First-principles data

At the r²SCAN+rVV10 level, AlSi6C6NH [No. 164] (orbitals: Al C H N Si) shows an exfoliation energy of 20.4 meV/Å², a share of Al s at the top of a free layer's filled states of 0.00 %, a share of Al p at the top of a free layer's filled states of 0.00 %, a share of C s at the top of a free layer's filled states of 3 %, a share of C p at the top of a free layer's filled states of 57 % and a share of H s at the top of a free layer's filled states of 0.00 %.
At the r²SCAN+rVV10 level, NiPd3Te4Se4 [No. 156] shows an exfoliation energy of 40.1 meV/Å² and an exfoliation energy without the dispersion term of 19.0 meV/Å².
According to r²SCAN+D4, TaNb8C3P5SBr [No. 156] has an exfoliation energy of 28.6 meV/Å² and an exfoliation energy without the dispersion term of 13.8 meV/Å².
According to r²SCAN+rVV10, K2Br [P63/mmc] has an exfoliation energy of 30.2 meV/Å² and an exfoliation energy without the dispersion term of 27.3 meV/Å².
According to r²SCAN+rVV10, CrSCl [No. 59] has an exfoliation energy of 15.9 meV/Å².
At the r²SCAN+rVV10 level, Cd2In2Se5 [No. 6] shows an exfoliation energy of 16.9 meV/Å² and an exfoliation energy without the dispersion term of 3.4 meV/Å².
According to r²SCAN+U+rVV10, Co9Ti3Si16B2O50 [No. 1] has an exfoliation energy of 4.3 meV/Å².
At the r²SCAN+rVV10 level, Bi3O2Se3 [No. 139] shows an exfoliation energy of 34.0 meV/Å², a depth of a free layer's highest filled level below the vacuum's of 5.04 eV, a net moment of a free layer of 0 μB per nm², a calculated excess of a free layer's least direct gap over its band gap of 0.23 eV and a calculated excess of a free layer's band gap over the crystal's of 0.16 eV.